Simulation summary

TiAuIn2 (space group P4/mmm) by hybrid DFT (HSE06) -> frequency of the lowest Γ-point optical mode (negative values denote imaginary frequencies) 55.65 cm⁻¹
CuHg2AlSe4 (space group I-42m) by DFT (LDA) (remark: doubtful: it includes the strain energy of another functional's geometry) -> formation enthalpy -0.40 eV per atom
M-type LuTaO4 by hybrid DFT (HSE06) -> length of lattice vector a 6.912 Å, cell length b 10.86 Å, lattice constant c 5.022 Å, crystal density 9.775 g/cm³, average nearest-neighbor distance 1.952 Å, lattice angle β of the conventional cell 130.8 degrees [measured: LuTaO4 (phase not stated): density 9.75 g/cm³]
CaCr2As2 (space group P-3m1) by hybrid DFT (HSE06) (remark: not the ground state) -> N(E) within ~0.2 eV of EF 0.198 states/eV per atom, spin polarization near EF 100 %, GH 32.69 GPa, Hill-averaged Young's modulus 83.44 GPa, c11 107.7 GPa, c12 51.96 GPa